elementary step CC(C)O* + * → CCO* + C* on Mo(110) / optB88-vdW//rev-vdW-DF2 (remark: the same calculation in rev-vdW-DF2 missed its lab check) / activation barrier from the adsorbed reactant 0.71 eV
reaction Ta((CH3)3CN)(N(CH3)2)3(NH3)* → Ta((CH3)3CN)(N(CH3)2)3(NH2)* + H* on N-terminated ε-TaN(10-11) / r2SCAN+rVV10//rev-vdW-DF2 (remark: the same calculation in rev-vdW-DF2 missed its lab check; further bonds break past the saddle) / activation barrier from the adsorbed reactant 0.40 eV
surface dissociation step CH3NC(CH3)NCH* + * → CH2NC(CH3)NCH* + H* on Al/Co-terminated CoAl(110) / optB88-vdW//rev-vdW-DF2 (remark: the same calculation in rev-vdW-DF2 missed its lab check) / activation barrier from the adsorbed reactant 0.88 eV
dissociation of adsorbed AlH2I into AlHI* and H* on Al-terminated Al3Ti(110) / RPBE//rev-vdW-DF2 / activation barrier from the adsorbed reactant 0.39 eV / energy of the transition state relative to the gas-phase reactant -1.10 eV
SiH3CH3* dissociation to SiH2CH3* + H* over the Ru/Si-terminated CsCl-type RuSi(110) slab / optB88-vdW//rev-vdW-DF2 (remark: the same calculation in rev-vdW-DF2 missed its lab check; it probably has a faster way to split) / activation barrier from the adsorbed reactant 0.36 eV / energy of the transition state relative to the gas-phase reactant -1.11 eV
reaction Ru(dmbd)(CO)3* → Ru(CH3C(CH)C(CH2)CH3)(CO)3* + H* on Ru(0001) precovered with 7.5 NH per nm², 1.59 nm² cell, dmbd: 2,3-dimethylbutadiene / rev-vdW-DF2 (remark: this method missed its lab check on clean surfaces' barriers) / activation barrier from the adsorbed reactant 1.07 eV / energy of the transition state relative to the gas-phase reactant -1.88 eV
the reaction SiH3Cl* → SiH2Cl* + H* on Si-terminated C49-TiSi2(021) (axes a < c < b) / rev-vdW-DF2 (remark: this method missed its lab check; the saddle has no imaginary mode on a rigid slab) / activation barrier from the adsorbed reactant 0.14 eV / energy of the transition state relative to the gas-phase reactant -0.27 eV
elementary step cyclo[CCCH2CH2CHCHCHCH2]* → cyclo[CCCH2CH2CCHCHCH2]* + H* on the Rh(211) surface / RPBE//rev-vdW-DF2 / activation barrier from the adsorbed reactant 1.23 eV
elementary step SiI3* + * → SiI2* + I* on tetragonal MoSi2(112) with Si termination / RPBE//rev-vdW-DF2 / activation barrier from the adsorbed reactant 0.45 eV
dissociation of adsorbed CH3CH2CH2CH2 into CH3CH2CH2CH* and H* on Si-terminated CoSi2(111) / rev-vdW-DF2 (remark: this method missed its lab check) / activation barrier from the adsorbed reactant 0.59 eV
surface dissociation step AlCl2F* + * → AlCl2* + F* on Al/Ni-terminated NiAl(110) / r2SCAN+rVV10//rev-vdW-DF2 (remark: the same calculation in rev-vdW-DF2 missed its lab check) / activation barrier from the adsorbed reactant 0.75 eV / energy of the transition state relative to the gas-phase reactant -1.24 eV
the reaction MoO(NH3)Cl* → MoO(NH2)Cl* + H* on Mo/N-terminated β-Mo2N(001) / optB88-vdW//rev-vdW-DF2 (remark: the same calculation in rev-vdW-DF2 missed its lab check) / activation barrier from the adsorbed reactant 1.15 eV